Ni₉Zn₂Al (P4/mmm); DFT (r2SCAN); maximum ρλ over the transport axes 12.3 ×10⁻¹⁶ Ω m²; degree of spin polarization of the current 24 %
ScCuIn (P6̄2m); DFT (r2SCAN); ε_2^inter(0.5 eV) 16; ε_2^inter(0.75 eV) 34; ε_2^inter(1 eV) 48; ε_2^inter(1.25 eV) 43; ε_2^inter(1.5 eV) 25; ε_2^inter(2 eV) 21
Si₂O₃(OH)₂ (C2); r²SCAN+rVV10; electron band mass 0.54 m_e
La₃Zn₂Sn (P3̄m1); DFT (r2SCAN); bare Drude plasma energy 2.67 eV; minimum Drude plasma frequency over polarization directions 2.29 eV; lowest plasmon energy 11.86 eV; Q_LSP (−ε′/ε″) at 633 nm 0.10; percentage of solar radiation absorbed by an opaque slab 42 %; VLT (10 nm film) 23 %
MoPdPt6 (P4/mmm); DFT (r2SCAN); per-atom electron population of the occupied Mo(4d) states 5.0; DOS-weighted average of E − E_F over occupied Mo 4d states -3.67 eV; per-atom electron population of the occupied Pd(4d) states 9.3; DOS-weighted average of E − E_F over occupied Pd 4d states -2.62 eV; per-atom electron population of the occupied Pt(5d) states 8.9; DOS-weighted average of E − E_F over occupied Pt 5d states -3.70 eV
VO(SeO₃)·H₂O (P1̄); r²SCAN+U+rVV10; shortest H–O bond length 0.97 angstrom; shortest V–O bond length 1.60 angstrom; shortest Se–O bond length 1.67 angstrom
Sn₄BiSbTe₂ (P2/m); r²SCAN+rVV10; bare Drude plasma energy 6.69 eV; minimum Drude plasma frequency over polarization directions 6.18 eV; lowest plasmon energy 5.15 eV; Q_LSP (−ε′/ε″) at 633 nm 0.61; percentage of solar radiation absorbed by an opaque slab 23 %; VLT (10 nm film) 12 %
YPd₂F₁₁ (I4/mcm); DFT (r2SCAN); m_n* parallel to the (001) plane 2.0 m_e; effective mass of electrons along the crystallographic c axis 0.94 m_e